[r2SCAN] AgIn2Te3I (Cm): formation enthalpy = -0.5 eV atom⁻¹
[r2SCAN] GaMnMoC (P-3m1, No. 164), Sn replacing Ga, sublattice concentration 1/8: DOS near EF (about ±0.4 eV) = 0.437 states/eV per atom, spin polarization P close to the Fermi level = -21.13 %, total spin magnetic moment of the cell = 18.63 μ_B, max. atomic spin moment ms = 2.577 μ_B
[PBEsol] Cu₂Ni₄Co (C2/m, No. 12): average volume per atom = 11 Å3/atom
[PBEsol] Ru3Co5 (Cmm2), neutral Co vacancy (next to 8 Co and 4 Ru), 32-atom cell: DOS near EF (about ±0.4 eV) = 1.341 states/eV per atom, spin polarization P close to the Fermi level = 1.38 %, total spin magnetic moment of the cell = 18.98 μ_B, max. atomic spin moment ms = 1.204 μ_B
[PBEsol] Ni₄YSb₂ (P4₂/mnm, No. 136): wavenumber of the lowest-lying optical phonon at the Brillouin zone centre (negative if imaginary) = 63.76 cm-1
[HSE06] MnPdLaGe₂(1 0 0) slab (I-4m2, No. 119), 4.2 Å slab: theoretical bandgap = 0.0 eV
[HSE06] Zn7Se2Te5 (Cm), Sb substituting for Te (site 1 of 5), 1 in 15 (remark: doubtful: it includes the strain energy of another functional's geometry): energy of substitution = 1.9 eV
[HISS] Ni₂PtRu(1 0 0) slab (I-4m2, No. 119), 5.4 Å slab (remark: doubtful: it includes the strain energy of another functional's geometry): γ_surf = 2.8 J/m2
[r2SCAN] WNb (P4/nmm, No. 129): unit-cell edge length a = 3.214 Å, c-axis lattice parameter = 6.518 Å, theoretical density = 13.65 g/cm3, average distance from each atom to its closest neighbor = 2.776 Å, average nearest-neighbor distance around Nb (CN = 14) = 2.994 Å
[PBEsol+D3] Al2BP2As (I-4m2), (100) surface, 5.5 Å film (remark: doubtful: it includes the strain energy of another functional's geometry): γ_surf = 1.1 J/m2
[PET-OMat-S (machine-learned potential)] V₃Te (Pm-3n, No. 223): G_VRH = 83.08 GPa, Hill Young's modulus EH = 211.4 GPa, C11 = 263.0 GPa, C12 = 100.5 GPa, C44 = 84.29 GPa, Poisson's ratio (Voigt–Reuss–Hill average) = 0.272
[r2SCAN+rVV10] NaBTiO₄ (I-4, No. 82), Sr replacing Na, sublattice concentration 1/5: total spin magnetic moment of the cell = 1 μ_B, max. atomic spin moment ms = 0.715 μ_B
[HSE06] In₅NP₂Sb₂(11-20) slab (R3m, No. 160), 8.4 Å slab (remark: doubtful: it includes the strain energy of another functional's geometry): γ_surf = 0.2 J/m2
[PET-OMat-S (machine-learned potential)] NiPdTaTe₃, neutral Te vacancy (next to 3 Pd and 1 Ta) in a sheet, 36-atom host supercell, chemical potentials taken from the elemental phases: E_f = 1.8 eV
[PET-MAD-S 1.6 (machine-learned potential)] Bi₄Pd₄Te₃Se (R3, No. 146): G_VRH = 27.85 GPa, Hill Young's modulus EH = 74.17 GPa, largest normal-mode wavenumber at the simulation cell's Brillouin-zone center = 162.4 cm-1, alloy formation enthalpy from the P213 parent compounds PdBiSe and PdBiTe = 6.909 meV per atom, Poisson's ratio (Voigt–Reuss–Hill average) = 0.332, longitudinal sound speed in the polycrystalline material = 3.396 km s⁻¹
[WC] GaYSe₂(11-20) slab (R-3m, No. 166), 6.0 Å slab: E_vac − E_VBM = 3.9 eV
[r2SCAN] AlAcS₃ (C2/m, No. 12), Cl replacing S (next to 2 Al), sublattice concentration 1/18: energy of substitution = 1.3 eV
[PET-MAD-S 1.6 (machine-learned potential)] Zn₂Pd₆B (Fm-3m, No. 225) (remark: without LO-TO splitting): top zone-centre optical mode = 604 cm-1
[r2SCAN-L] ZrRh6Ge4 (P-6m2), Sn substituting for Ge (6-fold site), 25% Sn: DOS near EF (about ±0.4 eV) = 0.483 states/eV per atom
[HSE06] GaPt₄Ca₂Si₃ (P-4m2, No. 115), neutral H interstitial, 40-atom host supercell, chemical potentials taken from the elemental phases (remark: doubtful: it includes the strain energy of another functional's geometry): E_f = 0.3 eV
[r2SCAN] Ba2AuP (Fm-3m), (110) surface, 11.0 Å film: E_vac − E_VBM = 3.0 eV
[HISS+SOC] hexalithium uranate(10-11) slab (R-3m, No. 166), 10.3 Å slab: E_vac − E_VBM = 6.1 eV
[r2SCAN] MnTiBa₂Se₆(10-10) slab (P-3m1, No. 164), 18.0 Å slab (remark: not the ground state; doubtful: it includes the strain energy of another functional's geometry): γ_surf = 0.2 J/m2
[HSE06] Mg2Pd3Sn2 (R3m), Cd substituting for Pd (site 2 of 3), 1 in 12 (remark: doubtful: it includes the strain energy of another functional's geometry): energy of substitution = 2.2 eV